Relaxed structures from a DFT study of Pt at the coincidence interface of Rh(111) with Al-terminated α-Al2O3(0001)

They can include metastable forms and reference structures, such as a clean host or a free molecule. Learned potentials proposed many of the starting structures, and made any amorphous part.

A periodic cell (PtRh107), relaxed in r2SCAN:
108
Lattice="11.4019 0 0 0 11.4019 0 0 0 11.4019" pbc="T T T"
Rh 0.001 0 0
Rh 3.798 -0.001 0
Pt 7.601 0 0
Rh 1.9 1.901 0
Rh 5.688 1.913 0
Rh 9.514 1.913 0
Rh 3.801 3.799 0
Rh 7.601 3.802 0
Rh 11.4 3.799 0
Rh 1.9 5.701 0
Rh 5.7 5.701 0
Rh 9.502 5.7 0
Rh 3.801 7.602 0
Rh 7.601 7.599 0
Rh 11.4 7.602 0
Rh 1.9 9.501 0
Rh 5.688 9.488 0
Rh 9.514 9.488 0
Rh 1.9 0 1.901
Rh 5.688 0 1.913
Rh 9.514 0 1.913
Rh 0.002 1.902 1.902
Rh 3.797 1.901 1.902
Rh 7.601 1.913 1.913
Rh 1.9 3.801 1.9
Rh 5.699 3.803 1.902
Rh 9.502 3.803 1.902
Rh 0.001 5.7 1.9
Rh 3.799 5.701 1.9
Rh 7.601 5.701 1.901
Rh 1.9 7.6 1.9
Rh 5.699 7.598 1.902
Rh 9.503 7.598 1.902
Rh 0.002 9.499 1.902
Rh 3.797 9.5 1.902
Rh 7.601 9.488 1.913
Rh 3.801 0 3.8
Rh 7.601 0 3.803
Rh 11.4 -0.001 3.8
Rh 1.9 1.9 3.802
Rh 5.699 1.901 3.804
Rh 9.503 1.902 3.803
Rh 0 3.801 3.801
Rh 3.799 3.801 3.802
Rh 7.601 3.799 3.8
Rh 1.9 5.701 3.801
Rh 5.701 5.701 3.802
Rh 9.501 5.7 3.802
Rh 0 7.6 3.801
Rh 3.799 7.6 3.801
Rh 7.601 7.602 3.8
Rh 1.9 9.501 3.802
Rh 5.699 9.5 3.803
Rh 9.503 9.5 3.803
Rh 1.9 0 5.701
Rh 5.7 0 5.701
Rh 9.502 0 5.701
Rh 0.001 1.9 5.701
Rh 3.799 1.9 5.701
Rh 7.601 1.901 5.701
Rh 1.9 3.801 5.701
Rh 5.7 3.802 5.701
Rh 9.501 3.801 5.701
Rh 0 5.7 5.701
Rh 3.8 5.701 5.701
Rh 7.601 5.701 5.701
Rh 1.9 7.601 5.701
Rh 5.7 7.6 5.701
Rh 9.501 7.6 5.701
Rh 0.001 9.501 5.701
Rh 3.799 9.501 5.701
Rh 7.601 9.501 5.701
Rh 3.801 0 7.603
Rh 7.601 0 7.599
Rh 11.4 0 7.602
Rh 1.9 1.9 7.6
Rh 5.699 1.902 7.599
Rh 9.503 1.901 7.599
Rh 0 3.801 7.601
Rh 3.799 3.801 7.601
Rh 7.601 3.799 7.603
Rh 1.9 5.701 7.601
Rh 5.701 5.701 7.6
Rh 9.501 5.701 7.6
Rh 0 7.6 7.6
Rh 3.799 7.6 7.601
Rh 7.601 7.602 7.603
Rh 1.9 9.501 7.6
Rh 5.699 9.5 7.599
Rh 9.503 9.5 7.598
Rh 1.9 0 9.501
Rh 5.688 0 9.489
Rh 9.514 0 9.489
Rh 0.002 1.901 9.5
Rh 3.797 1.902 9.5
Rh 7.601 1.913 9.489
Rh 1.9 3.802 9.502
Rh 5.699 3.803 9.5
Rh 9.503 3.803 9.5
Rh 0.001 5.7 9.502
Rh 3.799 5.701 9.502
Rh 7.601 5.701 9.501
Rh 1.9 7.6 9.502
Rh 5.699 7.598 9.5
Rh 9.503 7.598 9.5
Rh 0.002 9.5 9.5
Rh 3.797 9.499 9.5
Rh 7.601 9.488 9.489

A periodic cell (PtRh108), relaxed in r2SCAN:
109
Lattice="11.4019 0 0 0 11.4019 0 0 0 11.4019" pbc="T T T"
Pt 0.007 0.035 0.011
Rh 3.846 0.112 0.01
Rh 7.566 0.116 0.009
Rh 5.707 1.943 0.01
Rh 1.918 1.961 0.008
Rh 9.496 1.96 0.012
Rh 0.005 3.813 0.009
Rh 3.857 3.763 0.012
Rh 7.561 3.768 0.01
Rh 2.22 5.651 0.007
Rh 5.708 5.735 0.01
Rh 9.21 5.657 0.009
Rh 0.022 6.475 0.019
Rh 3.847 7.657 0.01
Rh 7.568 7.656 0.009
Rh 11.395 8.643 0.003
Rh 2.162 9.634 0.009
Rh 5.707 9.562 0.009
Rh 9.241 9.64 0.013
Rh 1.93 0.057 1.934
Rh 5.706 0.055 1.921
Rh 9.484 0.056 1.934
Rh 3.821 1.946 1.93
Rh 7.593 1.946 1.932
Rh 0.005 1.961 1.922
Rh 1.917 3.849 1.922
Rh 5.708 3.838 1.925
Rh 9.496 3.847 1.922
Rh 3.846 5.74 1.944
Rh 7.572 5.742 1.943
Rh 1.887 7.638 1.89
Rh 9.525 7.641 1.893
Rh 5.707 7.65 1.925
Rh 3.837 9.554 1.935
Rh 7.574 9.555 1.939
Rh 0 5.654 2.221
Rh 0.007 9.635 2.168
Rh 3.816 0.048 3.819
Rh 7.598 0.05 3.82
Rh 0.005 0.113 3.85
Rh 1.926 1.945 3.825
Rh 5.707 1.946 3.825
Rh 9.487 1.947 3.825
Rh 3.819 3.844 3.823
Rh 7.595 3.845 3.824
Rh 1.939 5.741 3.848
Rh 5.707 5.75 3.814
Rh 3.816 7.65 3.819
Rh 7.597 7.651 3.821
Rh 5.707 9.548 3.813
Rh 1.933 9.555 3.841
Rh 9.48 9.555 3.843
Rh 0.008 3.764 3.86
Rh 9.472 5.742 3.85
Rh 0.007 7.657 3.851
Rh 5.707 0.034 5.711
Rh 1.919 0.054 5.71
Rh 9.497 0.056 5.711
Rh 0.006 1.943 5.711
Rh 3.821 1.946 5.711
Rh 7.593 1.946 5.711
Rh 1.921 3.837 5.711
Rh 9.492 3.839 5.712
Rh 5.707 3.86 5.711
Rh 0.006 5.734 5.711
Rh 3.81 5.751 5.711
Rh 7.604 5.751 5.712
Rh 1.921 7.65 5.71
Rh 5.707 7.649 5.711
Rh 9.493 7.65 5.711
Rh 3.809 9.547 5.71
Rh 7.605 9.547 5.711
Rh 0.006 9.562 5.711
Rh 3.816 0.049 7.602
Rh 7.599 0.049 7.602
Rh 0.005 0.116 7.57
Rh 1.927 1.946 7.597
Rh 5.707 1.946 7.597
Rh 9.489 1.947 7.596
Rh 0.007 3.768 7.565
Rh 3.82 3.844 7.598
Rh 7.595 3.845 7.599
Rh 1.939 5.742 7.574
Rh 9.475 5.743 7.575
Rh 5.708 5.751 7.608
Rh 0.006 7.656 7.572
Rh 3.817 7.651 7.601
Rh 7.598 7.651 7.603
Rh 5.707 9.549 7.609
Rh 1.935 9.554 7.578
Rh 9.482 9.556 7.58
Rh 0.003 5.657 9.21
Rh 0.011 9.638 9.247
Rh 1.93 0.057 9.488
Rh 5.706 0.055 9.501
Rh 9.484 0.055 9.488
Rh 3.821 1.947 9.49
Rh 7.593 1.947 9.492
Rh 0.007 1.96 9.5
Rh 1.918 3.849 9.5
Rh 5.708 3.838 9.497
Rh 9.495 3.846 9.5
Rh 3.847 5.742 9.476
Rh 7.571 5.743 9.48
Rh 1.889 7.64 9.53
Rh 9.528 7.642 9.531
Rh 5.707 7.65 9.497
Rh 3.837 9.554 9.485
Rh 7.575 9.556 9.485

A periodic cell (Al32O48PtRh83), relaxed in r2SCAN with the first 28 atoms held:
164
Lattice="8.0621 4.6547 0 -8.0621 4.6547 0 0 0 24.9" pbc="T T T"
O 1.308 0.843 20.363
O 2.65 3.04 20.363
O 0.077 3.103 20.363
O -2.723 3.17 20.363
O 5.339 3.17 20.363
O -3.954 5.43 20.363
O -1.381 5.367 20.363
O 4.108 5.43 20.363
O 6.681 5.367 20.363
O 1.308 5.498 20.363
O 2.65 7.694 20.363
O 0.077 7.758 20.363
Al -1.342 2.329 20.955
Al -5.374 4.656 20.955
Al 2.689 4.656 20.955
Al -1.342 6.983 20.955
Rh 0.012 1.549 23.277
Rh 2.687 1.564 23.277
Rh -4.019 3.876 23.277
Rh -1.344 3.892 23.277
Rh 1.336 3.872 23.277
Rh 4.043 3.876 23.277
Rh 6.718 3.892 23.277
Rh -2.695 6.2 23.277
Rh 0.012 6.203 23.277
Rh 2.687 6.219 23.277
Rh 5.367 6.2 23.277
Rh 1.336 8.527 23.277
Rh -1.342 0.789 0.539
Rh -5.374 3.116 0.541
Rh -2.677 3.096 0.541
Rh -0.012 3.099 0.539
Rh 2.689 3.116 0.54
Rh -6.708 5.423 0.54
Rh -4.043 5.426 0.539
Rh -1.343 5.443 0.541
Rh 1.354 5.423 0.539
Rh 4.02 5.426 0.54
Rh -2.677 7.751 0.541
Rh -0.012 7.753 0.54
Rh 0 0 2.71
Rh -4.031 2.328 2.71
Rh -1.344 2.328 2.729
Rh 1.344 2.328 2.706
Rh 4.032 2.328 2.71
Rh -5.374 4.655 2.729
Rh -2.687 4.655 2.708
Rh 0 4.655 2.71
Rh 2.688 4.656 2.728
Rh 5.374 4.655 2.708
Rh -1.343 6.983 2.729
Rh 1.344 6.983 2.708
Rh -2.688 1.552 4.919
Rh 0 1.551 4.915
Rh 2.688 1.551 4.915
Rh -6.718 3.881 4.921
Rh -4.03 3.879 4.918
Rh -1.343 3.879 4.921
Rh 1.344 3.88 4.916
Rh 4.031 3.879 4.92
Rh 6.718 3.879 4.918
Rh -2.687 6.207 4.919
Rh 0 6.207 4.918
Rh 2.687 6.207 4.918
Rh -1.342 0.776 7.121
Rh -2.69 3.105 7.119
Rh -0.012 3.11 7.106
Rh 2.699 3.11 7.106
Rh 5.378 3.105 7.12
Rh -6.717 5.418 7.106
Rh -4.032 5.432 7.121
Rh -1.346 5.433 7.119
Rh 1.344 5.43 7.121
Rh 4.033 5.433 7.119
Rh -0.001 7.755 7.119
Rh 2.688 7.755 7.119
Rh -4.031 2.328 9.32
Rh -1.36 2.328 9.301
Pt 1.343 2.327 9.282
Rh -5.368 4.641 9.301
Rh -2.688 4.654 9.285
Rh -0.008 4.669 9.322
Rh 2.695 4.669 9.301
Rh 5.375 4.654 9.285
Rh -4.016 6.982 9.322
Rh -1.344 6.983 9.299
Rh 1.343 6.981 9.284
Rh -0.008 9.296 9.322
Rh -0.005 1.635 11.507
Rh -1.423 3.836 11.485
Rh 1.416 3.839 11.507
Rh 6.64 3.836 11.486
Rh -4.031 3.965 11.486
Rh 4.031 3.966 11.485
Rh -5.448 6.161 11.507
Rh -2.614 6.16 11.486
Rh 2.609 6.163 11.486
Rh 5.447 6.16 11.486
Rh -0.001 6.293 11.486
Rh 1.417 8.487 11.485
Al -4.031 2.328 13.419
Al -0.002 4.658 13.424
Al -4.027 6.983 13.424
Al -0.001 9.306 13.424
O 2.571 1.523 13.817
O 0.033 1.667 13.817
O -1.461 3.85 13.819
O 1.427 3.793 13.817
O 6.599 3.849 13.819
O -3.997 3.995 13.819
O 4.065 3.996 13.819
O -2.602 6.118 13.82
O 5.458 6.119 13.82
O 2.571 6.179 13.819
O 0.034 6.325 13.82
O 1.428 8.447 13.819
Al -1.344 2.328 14.795
Al -5.374 4.654 14.795
Al 2.688 4.656 14.795
Al -1.343 6.982 14.797
Al 1.344 2.328 15.054
Al -2.687 4.655 15.054
Al 5.375 4.655 15.054
Al 1.345 6.983 15.054
O -1.337 0.874 15.98
O -2.605 3.05 15.982
O -0.086 3.06 15.979
O -5.368 3.201 15.982
O 2.694 3.201 15.979
O -6.637 5.378 15.979
O -4.118 5.388 15.98
O 1.425 5.377 15.98
O 3.944 5.387 15.982
O -1.337 5.528 15.981
O -2.606 7.705 15.981
O -0.087 7.715 15.981
Al 0.001 0.001 16.918
Al -4.03 2.328 16.918
Al 4.032 2.328 16.918
Al 0.001 4.655 16.918
Al -1.343 2.328 17.397
Al -5.373 4.655 17.397
Al 2.688 4.656 17.397
Al -1.343 6.983 17.398
O 0.02 1.446 18.186
O 2.771 1.623 18.187
O -4.01 3.773 18.187
O 4.051 3.773 18.187
O 1.242 3.916 18.187
O -1.26 3.95 18.187
O 6.802 3.95 18.187
O 0.021 6.1 18.187
O -2.789 6.244 18.187
O 5.273 6.244 18.187
O 2.771 6.278 18.187
O 1.242 8.572 18.187
Al 1.345 2.329 19.244
Al -2.686 4.656 19.244
Al 5.376 4.655 19.244
Al 1.345 6.983 19.244
Al 0.001 0.001 19.495
Al -4.03 2.328 19.496
Al 4.032 2.328 19.496
Al 0.001 4.656 19.495

A periodic cell (Al32O48PtRh83), relaxed in r2SCAN with the first 28 atoms held:
164
Lattice="8.0621 4.6547 0 -8.0621 4.6547 0 0 0 24.9" pbc="T T T"
O 1.308 0.843 20.363
O 2.65 3.04 20.363
O 0.077 3.103 20.363
O -2.723 3.17 20.363
O 5.339 3.17 20.363
O -3.954 5.43 20.363
O -1.381 5.367 20.363
O 4.108 5.43 20.363
O 6.681 5.367 20.363
O 1.308 5.498 20.363
O 2.65 7.694 20.363
O 0.077 7.758 20.363
Al -1.342 2.329 20.955
Al -5.374 4.656 20.955
Al 2.689 4.656 20.955
Al -1.342 6.983 20.955
Rh 0.012 1.549 23.277
Rh 2.687 1.564 23.277
Rh -4.019 3.876 23.277
Rh -1.344 3.892 23.277
Rh 1.336 3.872 23.277
Rh 4.043 3.876 23.277
Rh 6.718 3.892 23.277
Rh -2.695 6.2 23.277
Rh 0.012 6.203 23.277
Rh 2.687 6.219 23.277
Rh 5.367 6.2 23.277
Rh 1.336 8.527 23.277
Rh -1.343 0.789 0.54
Rh -5.374 3.116 0.541
Rh -2.677 3.096 0.54
Rh -0.012 3.099 0.539
Rh 2.688 3.116 0.541
Rh -6.708 5.423 0.539
Rh -4.043 5.426 0.54
Rh -1.343 5.444 0.54
Rh 1.354 5.423 0.541
Rh 4.019 5.426 0.539
Rh -2.677 7.75 0.541
Rh -0.012 7.753 0.54
Rh 0 0 2.71
Rh -4.031 2.328 2.71
Rh -1.343 2.328 2.727
Rh 1.344 2.328 2.707
Rh 4.031 2.328 2.71
Rh -5.374 4.655 2.73
Rh -2.688 4.656 2.707
Rh 0 4.656 2.71
Rh 2.687 4.655 2.73
Rh 5.374 4.655 2.707
Rh -1.343 6.983 2.73
Rh 1.343 6.983 2.707
Rh -2.688 1.552 4.916
Rh 0.001 1.552 4.915
Rh 2.687 1.552 4.918
Rh -6.718 3.879 4.919
Rh -4.029 3.878 4.921
Rh -1.344 3.881 4.915
Rh 1.343 3.879 4.921
Rh 4.031 3.879 4.918
Rh 6.718 3.881 4.921
Rh -2.688 6.207 4.919
Rh 0.001 6.207 4.918
Rh 2.686 6.207 4.918
Rh 1.344 0.775 7.122
Rh -5.377 3.106 7.119
Rh -2.697 3.109 7.107
Rh 0.009 3.11 7.107
Rh 2.692 3.106 7.119
Rh -4.036 5.434 7.119
Rh -1.342 5.431 7.121
Rh 1.347 5.432 7.119
Rh 4.03 5.432 7.121
Rh 6.719 5.42 7.107
Rh -2.687 7.754 7.119
Rh -0.001 7.756 7.119
Pt -1.345 2.328 9.295
Rh 1.359 2.328 9.287
Rh 4.031 2.328 9.32
Rh 5.367 4.641 9.287
Rh -5.376 4.655 9.298
Rh -2.696 4.668 9.287
Rh 0.007 4.668 9.322
Rh 2.686 4.656 9.299
Rh -1.344 6.983 9.299
Rh 1.343 6.982 9.284
Rh 4.015 6.982 9.322
Rh 0.008 9.296 9.322
Rh 2.61 1.508 11.485
Rh 0.004 1.634 11.508
Rh -1.421 3.842 11.508
Rh 1.417 3.833 11.485
Rh 6.639 3.835 11.485
Rh -4.032 3.966 11.485
Rh 4.03 3.965 11.486
Rh -2.615 6.162 11.485
Rh 2.609 6.163 11.486
Rh 5.442 6.158 11.508
Rh -0.001 6.293 11.485
Rh 1.417 8.488 11.485
Al -4.035 2.329 13.424
Al 4.031 2.328 13.419
Al 0.003 4.658 13.424
Al 0.002 9.306 13.424
O 2.571 1.524 13.819
O 0.034 1.667 13.816
O 1.428 3.792 13.82
O -1.46 3.851 13.816
O 6.601 3.851 13.819
O -3.997 3.996 13.82
O 4.065 3.995 13.819
O -2.604 6.12 13.82
O 5.458 6.12 13.816
O 2.568 6.177 13.819
O 0.034 6.325 13.82
O 1.43 8.446 13.82
Al -1.343 2.328 14.794
Al -5.374 4.656 14.796
Al 2.688 4.655 14.796
Al -1.344 6.983 14.796
Al 1.345 2.328 15.054
Al -2.688 4.656 15.054
Al 5.375 4.654 15.054
Al 1.344 6.983 15.055
O -1.337 0.874 15.979
O -2.605 3.05 15.979
O -0.087 3.06 15.979
O -5.368 3.201 15.982
O 2.694 3.201 15.982
O -6.637 5.378 15.98
O -4.118 5.388 15.982
O 1.426 5.377 15.982
O 3.945 5.388 15.98
O -1.337 5.528 15.98
O -2.605 7.705 15.982
O -0.087 7.715 15.982
Al 0.001 0.001 16.918
Al -4.03 2.328 16.918
Al 4.032 2.328 16.918
Al 0.001 4.655 16.918
Al -1.343 2.328 17.397
Al -5.373 4.655 17.398
Al 2.688 4.655 17.398
Al -1.343 6.983 17.398
O 0.02 1.446 18.186
O 2.771 1.623 18.188
O -4.01 3.773 18.187
O 4.051 3.773 18.187
O 1.242 3.916 18.187
O -1.26 3.95 18.187
O 6.802 3.951 18.187
O 0.02 6.1 18.187
O -2.789 6.244 18.187
O 5.274 6.244 18.186
O 2.771 6.277 18.187
O 1.242 8.571 18.187
Al 1.345 2.329 19.244
Al -2.686 4.656 19.244
Al 5.376 4.656 19.244
Al 1.345 6.983 19.244
Al 0.001 0.001 19.495
Al -4.03 2.328 19.496
Al 4.032 2.328 19.496
Al 0.001 4.656 19.495

A periodic cell (Al32O48PtRh83), relaxed in r2SCAN with the first 28 atoms held:
164
Lattice="8.0621 4.6547 0 -8.0621 4.6547 0 0 0 24.9" pbc="T T T"
O 1.308 0.843 20.363
O 2.65 3.04 20.363
O 0.077 3.103 20.363
O -2.723 3.17 20.363
O 5.339 3.17 20.363
O -3.954 5.43 20.363
O -1.381 5.367 20.363
O 4.108 5.43 20.363
O 6.681 5.367 20.363
O 1.308 5.498 20.363
O 2.65 7.694 20.363
O 0.077 7.758 20.363
Al -1.342 2.329 20.955
Al -5.374 4.656 20.955
Al 2.689 4.656 20.955
Al -1.342 6.983 20.955
Rh 0.012 1.549 23.277
Rh 2.687 1.564 23.277
Rh -4.019 3.876 23.277
Rh -1.344 3.892 23.277
Rh 1.336 3.872 23.277
Rh 4.043 3.876 23.277
Rh 6.718 3.892 23.277
Rh -2.695 6.2 23.277
Rh 0.012 6.203 23.277
Rh 2.687 6.219 23.277
Rh 5.367 6.2 23.277
Rh 1.336 8.527 23.277
Rh -1.343 0.789 0.54
Rh -5.374 3.116 0.54
Rh -2.678 3.096 0.541
Rh -0.012 3.098 0.539
Rh 2.688 3.116 0.541
Rh -6.708 5.423 0.54
Rh -4.043 5.426 0.541
Rh -1.342 5.443 0.541
Rh 1.354 5.423 0.541
Rh 4.019 5.426 0.541
Rh -2.677 7.75 0.54
Rh -0.012 7.753 0.539
Rh 0 0 2.71
Rh -4.031 2.328 2.712
Rh -1.344 2.328 2.729
Rh 1.343 2.328 2.708
Rh 4.031 2.327 2.711
Rh -5.374 4.655 2.729
Rh -2.687 4.655 2.708
Rh 0 4.655 2.712
Rh 2.688 4.655 2.729
Rh 5.374 4.655 2.708
Rh -1.344 6.982 2.729
Rh 1.344 6.982 2.708
Rh -2.686 1.551 4.922
Rh 0.001 1.553 4.916
Rh 2.685 1.551 4.921
Rh -6.718 3.879 4.917
Rh -4.03 3.879 4.918
Rh -1.344 3.88 4.919
Rh 1.344 3.88 4.919
Rh 4.031 3.879 4.918
Rh 6.717 3.879 4.916
Rh -2.687 6.207 4.919
Rh 0 6.208 4.921
Rh 2.687 6.206 4.919
Rh -1.352 0.782 7.11
Rh 1.353 0.781 7.11
Rh -5.374 3.104 7.122
Rh -2.69 3.104 7.119
Rh -0.001 3.104 7.122
Rh 2.692 3.106 7.119
Rh 5.375 3.103 7.122
Rh -4.029 5.434 7.119
Rh -1.343 5.428 7.119
Rh 1.344 5.426 7.119
Rh 4.027 5.434 7.119
Rh -0.001 7.749 7.11
Pt 0 0 9.328
Rh -4.031 2.328 9.32
Rh -1.353 2.343 9.301
Rh 1.351 2.341 9.286
Rh 4.031 2.328 9.32
Rh -5.359 4.655 9.3
Rh -2.688 4.654 9.283
Rh 0 4.655 9.32
Rh 2.686 4.655 9.297
Rh 5.358 4.654 9.286
Rh -1.353 6.968 9.3
Rh 1.352 6.967 9.287
Rh 2.609 1.508 11.486
Rh -0.001 1.646 11.505
Rh -1.422 3.838 11.487
Rh 1.416 3.835 11.486
Rh 6.633 3.832 11.505
Rh -4.03 3.965 11.486
Rh 4.029 3.964 11.486
Rh -2.616 6.16 11.486
Rh 2.611 6.162 11.486
Rh 5.447 6.161 11.486
Rh -0.001 6.293 11.486
Rh 1.424 8.484 11.505
Al 0 0 13.426
Al -4.03 2.327 13.419
Al 4.03 2.327 13.419
Al 0.001 4.656 13.419
O 2.57 1.523 13.819
O 0.033 1.671 13.815
O 1.427 3.793 13.819
O 6.6 3.849 13.815
O -1.46 3.852 13.819
O -3.996 3.994 13.819
O 4.064 3.995 13.819
O -2.605 6.119 13.819
O 5.459 6.119 13.82
O 2.571 6.177 13.819
O 0.034 6.323 13.819
O 1.43 8.446 13.815
Al -1.344 2.329 14.795
Al -5.373 4.655 14.795
Al 2.688 4.655 14.795
Al -1.344 6.981 14.795
Al 1.345 2.329 15.054
Al -2.687 4.655 15.054
Al 5.374 4.655 15.054
Al 1.345 6.981 15.054
O -1.336 0.873 15.978
O -2.605 3.05 15.982
O -0.087 3.06 15.98
O -5.369 3.201 15.98
O 2.694 3.201 15.981
O -6.638 5.377 15.978
O -4.118 5.387 15.982
O 1.426 5.377 15.981
O 3.944 5.387 15.981
O -1.337 5.529 15.982
O -2.605 7.705 15.98
O -0.086 7.716 15.978
Al 0.001 0.001 16.917
Al -4.03 2.328 16.918
Al 4.032 2.328 16.918
Al 0.001 4.655 16.918
Al -1.343 2.329 17.397
Al -5.373 4.655 17.397
Al 2.688 4.655 17.398
Al -1.343 6.983 17.397
O 0.02 1.446 18.186
O 2.771 1.623 18.187
O -4.01 3.773 18.187
O 4.052 3.773 18.187
O 1.242 3.917 18.187
O -1.26 3.95 18.187
O 6.802 3.95 18.186
O 0.021 6.101 18.186
O -2.789 6.244 18.187
O 5.274 6.243 18.187
O 2.771 6.277 18.187
O 1.242 8.571 18.186
Al 1.345 2.329 19.244
Al -2.686 4.656 19.244
Al 5.376 4.655 19.244
Al 1.345 6.983 19.244
Al 0.001 0.001 19.495
Al -4.03 2.328 19.496
Al 4.032 2.328 19.496
Al 0.001 4.656 19.495

A periodic cell (Al32O48PtRh83), relaxed in r2SCAN with the first 28 atoms held:
164
Lattice="8.0621 4.6547 0 -8.0621 4.6547 0 0 0 24.9" pbc="T T T"
O 1.308 0.843 20.363
O 2.65 3.04 20.363
O 0.077 3.103 20.363
O -2.723 3.17 20.363
O 5.339 3.17 20.363
O -3.954 5.43 20.363
O -1.381 5.367 20.363
O 4.108 5.43 20.363
O 6.681 5.367 20.363
O 1.308 5.498 20.363
O 2.65 7.694 20.363
O 0.077 7.758 20.363
Al -1.342 2.329 20.955
Al -5.374 4.656 20.955
Al 2.689 4.656 20.955
Al -1.342 6.983 20.955
Rh 0.012 1.549 23.277
Rh 2.687 1.564 23.277
Rh -4.019 3.876 23.277
Rh -1.344 3.892 23.277
Rh 1.336 3.872 23.277
Rh 4.043 3.876 23.277
Rh 6.718 3.892 23.277
Rh -2.695 6.2 23.277
Rh 0.012 6.203 23.277
Rh 2.687 6.219 23.277
Rh 5.367 6.2 23.277
Rh 1.336 8.527 23.277
Rh -1.342 0.789 0.539
Rh -5.375 3.116 0.539
Rh -2.678 3.095 0.537
Rh -0.011 3.099 0.539
Rh 2.689 3.116 0.539
Rh -6.708 5.423 0.538
Rh -4.043 5.426 0.538
Rh -1.343 5.443 0.539
Rh 1.353 5.423 0.539
Rh 4.019 5.426 0.537
Rh -2.678 7.749 0.539
Rh -0.012 7.753 0.538
Rh -0.002 0.001 2.706
Rh -4.032 2.328 2.707
Rh -1.344 2.328 2.725
Rh 1.344 2.329 2.704
Rh 4.031 2.327 2.708
Rh -5.375 4.656 2.726
Rh -2.688 4.653 2.703
Rh 0 4.655 2.708
Rh 2.689 4.656 2.724
Rh 5.374 4.655 2.703
Rh -1.344 6.982 2.725
Rh 1.343 6.983 2.705
Rh -2.688 1.552 4.911
Rh 0.002 1.552 4.912
Rh 2.686 1.552 4.913
Rh -6.718 3.879 4.915
Rh -4.032 3.881 4.912
Rh -1.344 3.881 4.912
Rh 1.342 3.879 4.916
Rh 4.03 3.878 4.912
Rh 6.719 3.878 4.912
Rh -2.688 6.208 4.917
Rh 0 6.207 4.913
Rh 2.684 6.207 4.912
Rh -1.341 0.775 7.105
Rh -5.374 3.104 7.12
Rh -2.688 3.105 7.106
Rh 0.001 3.106 7.115
Rh 2.689 3.103 7.114
Rh -6.718 5.429 7.114
Rh -4.033 5.431 7.115
Rh -1.342 5.431 7.114
Rh 1.344 5.431 7.116
Rh 4.027 5.43 7.105
Rh -2.688 7.755 7.114
Rh -0.001 7.758 7.114
Rh -1.331 2.336 9.25
Rh 5.374 4.638 9.238
Rh -0.001 0 9.313
Rh -4.042 2.333 9.281
Rh 1.345 2.327 9.278
Rh -5.378 4.658 9.294
Rh -2.688 4.656 9.276
Rh 0.001 4.657 9.314
Rh 2.686 4.654 9.291
Rh -4.033 6.98 9.314
Rh -1.344 6.981 9.292
Rh 1.339 6.982 9.281
Pt 5.407 6.184 11.441
Rh 2.606 1.513 11.48
Rh 0.002 1.629 11.473
Rh 1.406 3.836 11.482
Rh 6.647 3.837 11.474
Rh -1.41 3.853 11.473
Rh 4.021 3.946 11.476
Rh -4.036 3.972 11.481
Rh -2.623 6.166 11.482
Rh 2.6 6.163 11.481
Rh -0.007 6.292 11.481
Rh 1.411 8.49 11.482
Al -0.007 0.005 13.423
Al 4.03 2.33 13.429
Al -0.006 4.652 13.428
Al 4.047 6.972 13.428
O 2.568 1.521 13.81
O 0.028 1.669 13.825
O -1.464 3.845 13.826
O 1.427 3.792 13.812
O 6.597 3.853 13.821
O -3.998 3.99 13.811
O 4.065 3.996 13.823
O -2.604 6.119 13.815
O 2.573 6.179 13.811
O 0.032 6.323 13.811
O 1.424 8.448 13.809
O 5.441 6.12 13.916
Al -1.341 2.329 14.817
Al -5.374 4.652 14.788
Al 2.687 4.656 14.793
Al -1.344 6.985 14.792
Al 1.344 6.983 15.047
Al 1.344 2.326 15.051
Al -2.686 4.653 15.055
Al 5.374 4.659 15.075
O -1.331 0.874 16.006
O -2.6 3.061 16.004
O -0.08 3.061 15.985
O -5.367 3.199 15.975
O 2.692 3.198 15.977
O -6.634 5.375 15.978
O -4.119 5.388 15.976
O 1.422 5.378 15.974
O 3.934 5.38 16.001
O -1.336 5.53 15.979
O -2.605 7.703 15.985
O -0.085 7.715 15.977
Al -4.03 2.329 16.92
Al 4.03 2.327 16.917
Al -8.057 4.654 16.921
Al 0.002 4.656 16.917
Al -1.343 2.326 17.407
Al -5.373 4.656 17.394
Al 2.691 4.658 17.396
Al -1.343 6.982 17.396
O 0.024 1.446 18.193
O 2.771 1.622 18.186
O -4.013 3.774 18.189
O 4.052 3.77 18.189
O 1.245 3.918 18.187
O 6.804 3.948 18.191
O -1.257 3.951 18.192
O 0.021 6.101 18.186
O -2.789 6.242 18.186
O 5.272 6.243 18.194
O 2.769 6.279 18.189
O 1.244 8.571 18.186
Al 1.346 2.329 19.243
Al -2.686 4.655 19.243
Al 5.376 4.655 19.244
Al 1.345 6.983 19.242
Al 0.001 0.001 19.495
Al -4.03 2.328 19.495
Al 4.032 2.328 19.494
Al 0.002 4.656 19.494
